Calculated properties

The (10-14) surface of beta-MoB₂ (space group R-3m) (slab: large) was studied in r2SCAN, where its ΔE_H₂O* (r2SCAN) equals -0.65 eV, its ΔE_NH₃* (r2SCAN) equals -0.99 eV and its adsorption energy of H₂O relative to that of NH₃ at the r²SCAN level equals 0.34 eV. The (11-1) surface of BiNbO4 (space group P2/c) was studied in r2SCAN, where its IP equals 6.9 eV. CuVF₆ (space group P-1) was studied in r2SCAN, where its D_calc equals 3.93 g/cm^3, its formation energy with respect to competing phases equals -27 meV/atom and its cohesive energy (E_coh) equals 4.36 eV/atom. Within RPBE, the (111) surface of LiIrAl2 (space group Fm-3m) (remark: on (111), next to Al and Ir) is found to have a dissociative adsorption barrier of gas-phase H₂ (RPBE) of 0.65 eV and a transition-state energy ETS for dissociative adsorption of H₂ with the RPBE functional of 0.65 eV. When TaB (Cmcm) is measured, the work function is 2.89 eV. Within r2SCAN, the (210) surface of TaB (space group Pnma) is found to have an electron work function of 4.4 eV. Na on Ca's site in Ca3SnSe4 (space group Cmmm) was studied in r2SCAN, against HSE06's band edges, where its acceptor level position above Ev equals 0.35 eV and its depth of the defect's deepest level from the nearer band edge equals 0.35 eV. LaY2AuO6 (space group P-1) was studied in r2SCAN, where its incompressibility equals 135 GPa. Within HSE06, KAu₃S₂ (space group P-3m1) is found to have a theoretical band gap Eg of 2.3 eV. MoN2H2 (space group R3m) was studied in r2SCAN+rVV10, where its magnetization M equals 0.0 μ_B/atom. Ca7Mn8Si17O48 (space group P1) was studied in r2SCAN+U, where its volume per atom equals 12 A^3/atom. NaLaTa₂O₇ (space group P4₁22) was studied in r2SCAN, where its formation enthalpy equals -3.2 eV/atom. Within r2SCAN+rVV10, Pd₄₃Se₆ (space group Cmm2) is found to have a volume per atom of 16 A^3/atom. Within r2SCAN, MgMn2GaSiTe6 (space group P31c) is found to have a shear modulus μ of 19 GPa and a Young's modulus (Y) of 49 GPa. Within r2SCAN, GaHfTaN₄ (space group Imma) is found to have a formation enthalpy of -1.2 eV/atom. B2 MgAu (space group Pm-3m) was studied in r2SCAN, where its formation enthalpy equals -0.6 eV/atom. Within r2SCAN, Zr₁₁TiSn₆ (space group P-31m) is found to have a D_calc of 7.43 g/cm^3, a cohesive energy (E_coh) of 5.33 eV/atom and a DOS(EF) of 0.159 per eV per atom. BaY₅O₈ (space group Pmn2₁) was studied in r2SCAN (remark: the magnetic order is undecided), where its magnetization M equals 0.1 μ_B/atom. Li₂Ba₂Mg₂Al₂GeSiN₈ (space group P-4) was studied in r2SCAN, where its volume per atom equals 13 A^3/atom. Within LDA, WMoB2 (space group I41md) is found to have a magnetization M of 0.0 μ_B/atom. ThSiS₄ (space group I4₁/a) was studied in PBEsol, where its D_calc equals 5.08 g/cm^3 and its formation energy with respect to competing phases equals 114 meV/atom. La2As3S (space group P21/m) was studied in r2SCAN, where its formation enthalpy equals -1.5 eV/atom. PtSiS (space group P2₁3) was studied in r2SCAN+rVV10, where its D_calc equals 8.72 g/cm^3, its formation energy with respect to competing phases equals 36 meV/atom and its cohesive energy (E_coh) equals 5.47 eV/atom. Within the study of a defect (r2SCAN+rVV10, against HSE06's band edges), interstitial H in AsSe2 (space group C2) is found to have a defect formation energy at mid-gap under the most favorable growth conditions of 1.31 eV. AuTi₁₅O₃₂ (space group C2/m) was studied in r2SCANh, where its volume per atom equals 10 A^3/atom.